With LDA, we obtain for Ti substituting for Sc (site 1 of 2) in Sc3AlN4 (R-3m) (1 in 12) a computed electronic gap between occupied and empty levels of 0.000 eV.

With GGA-PBEsol, we obtain for S substituting for Sb (next to 3 Ga and 1 In) in InGaSb2 (P3m1) (1 in 18) a computed electronic gap between occupied and empty levels of 0.000 eV.

Calculations on a neutral Si vacancy (V_Si) in orthorhombic BeZrSi (Cmcm) (24-atom supercell, +0.75% in-plane biaxial strain, (10-10)-oriented in the ordered crystal's frame) with LDA yield a computed electronic gap between occupied and empty levels of 0.000 eV.

With LDA, we obtain for Bi at the Mo position (Bi_Mo) (site 1 of 4) in trigonal ordered MoS1.25Se0.75 (P3m1) (1 of 12 replaced) a computed electronic gap between occupied and empty levels of 0.000 eV.

With HSE06@PBE, we obtain for N at the Se position (N_Se) in orthorhombic ZnNa2Se2 (Ibam) (doped with 25% nitrogen) a computed electronic gap between occupied and empty levels of 1.233 eV, a M_tot per cell of 1 Bohr magnetons and a largest atomic spin magnetic moment of 0.263 Bohr magnetons.

With GGA-PBEsol, we obtain for neutral interstitial He (He_i) in monoclinic Si6Ge5C (Cm) (36-atom simulation cell) a computed electronic gap between occupied and empty levels of 0.114 eV.

Calculations on P at the S position (P_S) (site 3 of 7) in trigonal Sn3Hf2S7Se3 (P3m1) (doped with 14.3% phosphorus) with vdW-DF-cx yield a computed electronic gap between occupied and empty levels of 0.000 eV.

With PBE+D3(BJ), we obtain for neutral antisite S on the Se sublattice (S_Se) in orthorhombic GaCuSSe (I2_12_12_1) (32-atom simulation cell) a computed electronic gap between occupied and empty levels of 0.144 eV.

With r²SCAN, we obtain for a neutral Ge vacancy (V_Ge) (site 1 of 8) in rhombohedral Ge4Si3 (R3m) (42-atom simulation cell) a computed electronic gap between occupied and empty levels of 0.000 eV.

With rev-vdW-DF2, we obtain for Al substituting for Ge (site 3 of 4) in Ge4SSe3 (Pm) (1 in 16) a computed electronic gap between occupied and empty levels of 0.000 eV.

Calculations on As at the Se position (As_Se) (site 1 of 4) in a sheet of Sn2GeS2Se4 (doped with 12.5% arsenic) with PBE+D3(BJ) yield a computed electronic gap between occupied and empty levels of 0.000 eV.

Calculations on Cl at the Se position (Cl_Se) (next to 3 Ga) in trigonal GaIn3Te2Se2 (P3m1) (1 of 8 replaced) with PBE+D3(BJ) (remark: doubtful: the moment doesn't fit the electron count, so bands are partly filled on this k-mesh) yield a computed electronic gap between occupied and empty levels of 0.000 eV.

Calculations on tetragonal ordered Si0.5Sn0.25Ge0.25 (P-4m2) with RPBE yield a computed electronic gap between occupied and empty levels of 0.175 eV and a computed largest gap near E_F of 0.243 eV.

With r²SCAN, we obtain for Al at the Sn position (Al_Sn) (next to 3 Ge and 1 Si) in trigonal Sn3Ge5Si4 (P3m1) (doped with 16.7% aluminum) a computed electronic gap between occupied and empty levels of 0.000 eV.

As measured, Ga0.75Al0.25N (alloy, amorphous) has an optical gap of 4.1 eV (film, from transmission cutoff near 300 nm, UV-visible transmission). With LDA, we obtain for Si at the N position (Si_N) (site 1 of 4) in trigonal ordered Ga0.75Al0.25N (P3m1) (1 of 16 replaced) a computed electronic gap between occupied and empty levels of 0.000 eV and a computed largest gap near E_F of 0.214 eV.

With LDA, we obtain for tetragonal HfSiS (P4/nmm) (biaxially strained by -1% in the (001) plane) a computed electronic gap between occupied and empty levels of 0.029 eV.

Calculations on P at the Se position (P_Se) in a sheet of hafnium(IV) selenide (doped with 7.14% phosphorus, biaxially strained in-plane by -0.8%) with GGA-PBEsol yield a computed electronic gap between occupied and empty levels of 0.000 eV.

Calculations on cooperite (platinum monosulfide) (biaxially strained by -1% in the (001) plane) with GFN1-xTB (tight binding) yield a computed electronic gap between occupied and empty levels of 0.000 eV.

Calculations on Co3Zn2O8 (P63mc) with optB86b-vdW yield a computed electronic gap between occupied and empty levels of 0.105 eV.

With WC, we obtain for Bi at the Si position (Bi_Si) (11-fold site) in triclinic Al2Fe3Si3 (P-1) (1 of 12 replaced) a computed electronic gap between occupied and empty levels of 0.000 eV.

With GGA-PBEsol, we obtain for triclinic Sn6S3SeTe2 (P-1) a computed electronic gap between occupied and empty levels of 0.000 eV.

Calculations on Ti at the Ta position (Ti_Ta) (site 2 of 2) in monoclinic ordered Ta0.5Nb0.5P (Cm) (doped with 16.7% titanium) with GGA-PBE yield a computed electronic gap between occupied and empty levels of 0.000 eV.

With GGA-PBE, we obtain for As at the Ge position (As_Ge) (next to 3 Ge and 1 Si) in monoclinic ordered Si0.5Ge0.5 (Cm) (biaxially strained by -1% in the (10-10) plane ({211} in cubic notation), 8.33% replaced by arsenic) a computed electronic gap between occupied and empty levels of 0.000 eV.

Calculations on BiSb3SeTe5 (Cm) with PBE+D3(BJ) yield a computed electronic gap between occupied and empty levels of 0.015 eV.